First-principles data

AlIn3Se4 (space group Cm); HSE06+D3(BJ) (remark: doubtful: it includes the strain energy of another functional's geometry); energy of mixing from InSe and AlSe in the R3m structure: 5.17 meV/atom